Task: estimate the r2SCAN+rVV10 result for TlBr(110) on a hexagonal MoTe₂(0001) substrate, lattice match 2.
Answer: interfacial work of separation 0.346 J m-2, shortest nearest-neighbour distance across the interface 3.74 Å and interface dipole Δ 0.0695 eV

Task: estimate the r2SCAN+rVV10 result for triclinic HfZrO₄(001) [baddeleyite (001)] on a GeAsSe(001) substrate.
Answer: interfacial work of separation 0.510 J m-2, shortest nearest-neighbour distance across the interface 2.90 Å and interface dipole Δ 0.721 eV

Task: estimate the r2SCAN+rVV10 result for YB₆(110) on an AlAs(100) substrate, lattice match 2 (remark: this method failed a lab check: work of separation).
Answer: interfacial work of separation 1.72 J m-2

Task: estimate the r2SCAN+rVV10 result for DyH₂(111) on a CaCO₃(101̄4) substrate (remark: this method failed a lab check: work of separation).
Answer: interfacial work of separation 0.739 J m-2

Q: What does r2SCAN+rVV10 give for the LaScO₃(100)/Fe(110) interface (remark: this method failed a lab check: a work of adhesion's change between two substrates)?
A: The interfacial work of separation is 1.80 J m-2, the adhesion energy W_ad (capped at twice the metal's surface energy) is 1.80 J m-2 and the wetting angle is 111 °.

Task: estimate the r2SCAN+rVV10 result for TiIr₃(111) on a Ru(0001) substrate.
Answer: interfacial work of separation 6.20 J m-2, shortest nearest-neighbour distance across the interface 2.62 Å and work function difference (film minus the substrate) 0.00380 eV

Task: estimate the r2SCAN+rVV10 result for I-42d ZnSnSb2(100) on C2/c Lu2SiO5(10-1).
Answer: interfacial work of separation 0.399 J m-2, shortest nearest-neighbour distance across the interface 2.03 Å and interface dipole Δ 0.202 eV

Q: What does r2SCAN+rVV10 give for Ta₂N(0001) on a rhombohedral MoS₂(0001) substrate (remark: this method failed a lab check: work of separation)?
A: The interfacial work of separation is 3.11 J m-2.

Q: What does r2SCAN+rVV10 give for InGaAs₂(100) [zincblende (110)] on a Te₃SeO₈(001) substrate?
A: The interfacial work of separation is 0.232 J m-2, the shortest nearest-neighbour distance across the interface is 2.25 Å and the interface dipole Δ is 0.741 eV.

Q: What does r2SCAN+rVV10 give for P4/mmm CoPt(100) on Pnma GdGaO3(100) (remark: this method failed a lab check: work of separation)?
A: The interfacial work of separation is 1.71 J m-2.

Task: estimate the r2SCAN+rVV10 result for BaGeF₆(112̄0) on a GeSe(100) substrate.
Answer: interfacial work of separation 0.236 J m-2, shortest nearest-neighbour distance across the interface 2.92 Å and interface dipole Δ -0.0625 eV

Task: estimate the r2SCAN+rVV10 result for CuAlSe₂(103) on a MoSe₂(0001) substrate, lattice match 2.
Answer: interfacial work of separation 0.234 J m-2, shortest nearest-neighbour distance across the interface 2.43 Å and interface dipole Δ 0.215 eV

Task: estimate the r2SCAN+rVV10 result for GeS(100) on a RbSmO₂(101̄1) substrate, lattice match 2.
Answer: interfacial work of separation 0.488 J m-2, shortest nearest-neighbour distance across the interface 1.81 Å and interface dipole Δ 2.72 eV

Q: What does r2SCAN+rVV10 give for the N-terminated Ta₂N(0001)/CoAl(110) interface?
A: The interfacial work of separation is 2.39 J m-2, the adhesion energy W_ad (capped at twice the metal's surface energy) is 2.39 J m-2, the wetting angle is 96.1 ° and the separation between the metal and substrate slabs is 1.45 Å.

Q: What does r2SCAN+rVV10 give for tetragonal ZrO₂(001) on a MgV₂O₆(101̄) substrate?
A: The interfacial work of separation is 0.850 J m-2, the shortest nearest-neighbour distance across the interface is 2.03 Å and the interface dipole Δ is 0.530 eV.

Q: What does r2SCAN+rVV10 give for PbS(100) on a Sr₂Si(001) substrate?
A: The interfacial work of separation is 1.03 J m-2, the shortest nearest-neighbour distance across the interface is 2.85 Å and the interface dipole Δ is 1.09 eV.